Calculated properties

Calculations on ScSiO [R3̄m, #166] with RPA@r2SCAN yield an E_f of -2.21 eV/atom.
With SCAN+rVV10, we obtain for Pb₂MgSe₃ [Immm, #71] an E_f of -0.81 eV/atom.